r2SCAN run on BeNbSi [Pnma, No. 62] finished: formation energy per atom = -0.49 eV/atom
r2SCAN run on calcium carbide (CaC2) [Pnma, No. 62] finished: formation energy per atom = -0.13 eV/atom; vs measured: CaC2 (C11, I4/mmm): formation enthalpy -59.8 kJ/mol, or -0.207 eV/atom (298 K)
r2SCAN run on AlSnSr [P-6m2, No. 187] finished: formation energy per atom = -0.51 eV/atom
HSEsol run on vacancy-ordered double perovskite cesium hafnium iodide finished: formation energy per atom = -1.41 eV/atom
r2SCAN+rVV10 run on N2SeZr2 [P63/mmc, No. 194] finished: formation energy per atom = -1.95 eV/atom
r2SCAN run on LiN2P [I-42d, No. 122] finished: formation energy per atom = -0.96 eV/atom
r2SCAN run on tin (Sn) [P43212, No. 96] finished: formation energy per atom = 0.09 eV/atom; vs measured: Sn (grey, Fd-3m): formation enthalpy -2.1 kJ/mol (298 K)
PBE run on Na3TeF [Pm-3m] finished: formation energy per atom = -1.64 eV/atom